| Compound | Space group | Method | Remark | Energy of mixing from Al5Ga3Sb4As4 and Al5In3Sb4As4 in the Cm structure [meV/atom] |
|---|---|---|---|---|
| Al5InGa2Sb4As4 | P1 | LDA | doubtful: it includes the strain energy of another functional's geometry | 4.708 |